Compound, Case, Theory, Remark, Result
Bi5 cluster adsorbed on Si(111) with 1 ML H (H to top Si atom ratio of 1:1), "lowest form found, unreacted with the surface", rev-vdW-DF2, the same calculation in r2SCAN+rVV10 missed its lab check; rests on an intact structure that is metastable against reacting with the surface, energy per atom to break the cluster up completely into isolated adatoms on the surface 2.01 eV; energy cost of splitting off one atom as an isolated adatom 1.51 eV
adsorbed Mo cluster of size n = 4 on an isolated MoS2 monolayer with a 1/16 fraction of S vacancies in its top S plane, "lowest form found, unreacted with the surface", PBEsol, the same calculation in r2SCAN+rVV10 missed its lab check; each separated part has a vacancy of its own; rests on an intact structure that is metastable against reacting with the surface, energy per atom to break the cluster up completely into isolated adatoms on the surface 0.35 eV; energy cost of splitting off one atom as an isolated adatom 0.94 eV; energy to split into supported clusters of 2 and 2 atoms 0.20 eV
cluster of 6 Ir atoms on a WSe2 monolayer, "lowest form found, unreacted with the surface", HSE06+D3(BJ)//r2SCAN+rVV10, the same calculation in r2SCAN+rVV10 missed its lab check, "energy per atom to break the cluster up completely into isolated adatoms on the surface 1.72 eV; average binding energy per atom of the supported cluster, free-atom reference (positive = bound) 4.27 eV"
6-atom cluster of rhodium on an α-cristobalite SiO2(101) slab terminated with 4.9 single silanols nm⁻², "lowest form found, unreacted with the surface", HSE06+D3(BJ)//r2SCAN+rVV10, the same calculation in r2SCAN+rVV10 missed its lab check; may include a change of the surface itself, "energy per atom to break the cluster up completely into isolated adatoms on the surface 1.61 eV; average binding energy per atom of the supported cluster, free-atom reference (positive = bound) 2.59 eV"
2-atom Rh cluster on TiN(111) capped by 1 ML NH occupying the N sites of the following layer, "lowest form found, unreacted with the surface", RPBE, the same calculation in r2SCAN+rVV10 missed its lab check; rests on an intact structure that is metastable against reacting with the surface; an idealized termination; the flat form isn't level, "energy per atom to break the cluster up completely into isolated adatoms on the surface 0.19 eV; energy cost of splitting off one atom as an isolated adatom 0.39 eV; per-atom energy with the bulk metal as zero 3.12 eV; average binding energy per atom of the supported cluster, free-atom reference (positive = bound) 1.86 eV"
a 5-atom Cu cluster on bare α-Al2O3(0001), "lowest form found, unreacted with the surface", PBEsol, the same calculation in r2SCAN+rVV10 missed its lab check; the flat form isn't level, "energy per atom to break the cluster up completely into isolated adatoms on the surface 1.48 eV; energy cost of splitting off one atom as an isolated adatom 1.80 eV; per-atom energy with the bulk metal as zero 1.39 eV; average binding energy per atom of the supported cluster, free-atom reference (positive = bound) 2.69 eV; energy to split into supported clusters of 3 and 2 atoms 1.62 eV"
bismuth cluster (n = 2) on a bare TaN(100) substrate in the distorted cubic phase, "lowest form found, unreacted with the surface", RPBE, "the same calculation in r2SCAN+rVV10 missed its lab check; a soft, vacancy-free slab, unlike the real crystal", "energy per atom to break the cluster up completely into isolated adatoms on the surface 0.32 eV; energy cost of splitting off one atom as an isolated adatom 0.65 eV; average binding energy per atom of the supported cluster, free-atom reference (positive = bound) 2.39 eV"
graphene-supported Co_3 cluster, "lowest form found, unreacted with the surface", PBEsol, the same calculation in r2SCAN+rVV10 missed its lab check, "energy per atom to break the cluster up completely into isolated adatoms on the surface 1.14 eV; energy cost of splitting off one atom as an isolated adatom 2.13 eV; per-atom energy with the bulk metal as zero 2.91 eV; average binding energy per atom of the supported cluster, free-atom reference (positive = bound) 2.91 eV"